Within LDA, hexagonal FH2La (P6/mmm) is found to have a volume of 16.7 Å³ per atom.
NiO (R-3m) (+1.8% shear strain between [11-20] and [1-100]) was studied in PBE, where its net magnetic moment equals 0.00 μB per atom.
MgPd5P (P4/mmm) was studied in PBEsol, where its formation energy equals -0.61 eV per atom.
Within PBE+D3(BJ), trigonal Hf2Se3Te3Zr (P3m1) (-1% isotropic strain within the (0001) plane) is found to have a lattice constant a of 3.762 Å, a lattice constant c of 19.20 Å, a density of 7.537 g/cm³, a mean distance to the nearest neighbour of 2.734 Å, a shortest distance from Te to its first shell of neighbours of 2.877 Å and a longest distance from Te to its first shell of neighbours of 2.897 Å.